Q: What does revTPSS give for InBr3 (R-3c)?
A: The harmonic mean of the directional hole effective masses is 0.689 mₑ.

Q: What does DFT (PBEsol) give for AlPO4 (I-4) (+2.4% uniaxial strain along [110], other dimensions held)?
A: The harmonic mean of the directional hole effective masses is 3.323 mₑ, the strain energy per atom is 0.631 meV atom⁻¹ and the σ (uniaxial, tension positive) is 0.945 GPa.

Q: What does DFT-LDA give for Al₂GaP₂As (P3m1, #156) (-3% biaxial strain in the (10-10) plane)?
A: The harmonic mean of the directional hole effective masses is 0.203 mₑ.

Q: What does r2SCAN meta-GGA give for Sr₂HfZrO₆ (P4/mmm, #123) (on the lattice of Ba2HfZrO6) (remark: doubtful)?
A: The harmonic mean of the directional hole effective masses is 1.334 mₑ.

Task: estimate the DFT (PBE) result for ScAlN₂ (P4/mmm, #123) (+1.5% biaxial strain in the (100) plane).
Answer: harmonic mean of the directional hole effective masses 0.284 mₑ, strain energy per atom 6.878 meV atom⁻¹ and average in-plane stress (σxx + σyy)/2 (tensile > 0) 7.266 GPa

Q: What does r2SCAN meta-GGA give for SnGeSi2O8 (Imm2) (-2% biaxial strain in the (010) plane)?
A: The harmonic mean of the directional hole effective masses is 1.363 mₑ.

Task: estimate the r2SCAN+rVV10 result for ZnSnO2 (P21/m).
Answer: harmonic mean of the directional hole effective masses 1.598 mₑ

Q: What does DFT (PBE) give for m-hafnium(IV) oxide (-1% biaxial strain in the (001) plane) (remark: doubtful)?
A: The harmonic mean of the directional hole effective masses is 2.622 mₑ and the strain energy per atom is 3.140 meV atom⁻¹.

Task: estimate the RPBE result for a sheet of InGaS₂.
Answer: harmonic mean of the directional hole effective masses 2.864 mₑ

Task: estimate the optB86b-vdW result for TaSbO5 (I4mm) (at 20 GPa) (remark: doubtful).
Answer: harmonic mean of the directional hole effective masses 1.478 mₑ

Task: estimate the DFT (PBEsol) result for a sheet of Mo₂SeS₃.
Answer: harmonic mean of the directional hole effective masses 0.594 mₑ

Q: What does DFT (PBE) give for a sheet of Bi₂Sc₂SeTe₅?
A: The harmonic mean of the directional hole effective masses is 0.287 mₑ.

Q: What does PBEsol+D3(BJ) give for a sheet of Bi₂S₃ (bismuth sulphide) (-2% biaxial strain in its plane)?
A: The harmonic mean of the directional hole effective masses is 0.388 mₑ, the strain energy per atom is 6.013 meV atom⁻¹ and the mean in-plane 2D stress (positive = tensile) is -1.453 N/m.

Task: estimate the DFT (PBE) result for CsKTeCl6 (F-43m) (+1.5% biaxial strain in the (111) plane).
Answer: harmonic mean of the directional hole effective masses 2.502 mₑ, strain energy per atom 0.028 meV atom⁻¹ and average in-plane stress (σxx + σyy)/2 (tensile > 0) 0.256 GPa

Task: estimate the revPBE result for y-YPS (+2% uniaxial strain along [100], other dimensions held).
Answer: harmonic mean of the directional hole effective masses 4.779 mₑ

Task: estimate the r2SCAN+SOC result for CsLi3S2 (P-3m1).
Answer: harmonic mean of the directional hole effective masses 2.701 mₑ